Computed values

We ran optB88-vdW on neutral Pt_i in trigonal La3RhPt2Sn3 (P31m) (27-atom cell, from the pure elements) (remark: doubtful: it includes the strain energy of another functional's geometry) and found that its energy of formation is 2.39 eV. When Hf_Lu in tetragonal Lu2MnSe4 (I41/amd) (1 in 8) is calculated with SevenNet-l3i5 (machine-learned potential), the ΔE_sub is 1.14 eV. We ran r2SCAN on tetragonal Ag2In (I41/amd) and found that its near-Fermi-level density of states (DOS, window half-width ≈ 0.4 eV) is 0.285 states/eV per atom. When Pb_Ga in rhombohedral Nb2GaC (niobium gallium carbide) (R-3m) (1 in 7) is calculated with PBEsol, the near-Fermi-level density of states (DOS, window half-width ≈ 0.4 eV) is 0.491 states/eV per atom. We ran rVV10 on VSiTe (P4/nmm) and found that its B0 is 58 GPa. We ran HSE06 on neutral Vac_Hf (next to 6 C) in trigonal Hf3Zr3C4N2 (P-3m1) (36-atom cell) and found that its near-Fermi-level density of states (DOS, window half-width ≈ 0.4 eV) is 0.096 states/eV per atom. We ran HSE06 on a (101)-oriented surface of tetragonal Ag2Cu5 (I4/mmm) (8.2 Å film) and found that its work function is 4.21 eV. When monoclinic PdPtSe4 (P21/c) is calculated with rMS-RPBEl, the near-Fermi-level density of states (DOS, window half-width ≈ 0.4 eV) is 0.579 states/eV per atom. When Sb_Se in tetragonal Mg2SeTe (P4/mmm) (12.5% Sb) is calculated with HSE06, the calculated largest Eg near the Fermi energy is 0.479 eV and the calculated E_gap (HOMO-LUMO) is 0.000 eV. We ran PBEsol on a (110) film of Zr2TiCu (about 11 Å thick, with Au for the outermost Cu) and found that its near-Fermi-level density of states (DOS, window half-width ≈ 0.2 eV) is 1.162 states/eV per atom. We ran r2SCAN on Mo_Zr in m-zirconium oxide (1 in 8) (remark: doubtful) and found that its highest spin magnetic moment among all atomic sites is 1.246 Bohr magnetons. We ran PBEsol on neutral Ga_Mg (next to 8 Au, 2 Ga and 4 Mg) in monoclinic Mg5Au6Ga (C2/m) (24-atom cell, from the pure elements) and found that its energy of formation is 0.92 eV. We ran SevenNet-0 (machine-learned potential) on tetragonal MnAuZn6 (P4/mmm) (remark: doubtful: it relaxed to a cell whose proportions differ from the given one's by over 8%) and found that its B0 is 89 GPa. We ran HISS on Cl_S (next to 1 Re and 2 W) in a sheet of TaWReS6 (1 in 30) (remark: doubtful) and found that its electron affinity (EA) is 4.32 eV. When neutral Vac_Rh in rhombohedral Ba8Rh3Ag (R-3m) (24-atom cell, from the pure elements) is calculated with HSE06 (remark: doubtful: it includes the strain energy of another functional's geometry), the energy of formation is 0.45 eV. We ran PBEsol on P_O (2-fold site) in orthorhombic NaCdVO4 (Cmcm) (1 in 16) and found that its ΔE_sub is 5.19 eV.